DFT results

Task: estimate the r²SCAN+rVV10 result for the ligand transfer F* + Al(CH3)3 → CH3* + AlF(CH3)2, which hands CH3 to a top Sn atom (originally bonded to 6 F) on (001) facet of SnF4 (in-plane supercell area: 1.65 nm2).
Answer: Bader charge of the reacting Sn atom at the transition state 2.83 e, Bader charge of the reacting F atom at the transition state -0.78 e, Bader charge of the reacting Al atom at the transition state 2.41 e and Bader charge of the reacting C atom at the transition state -0.71 e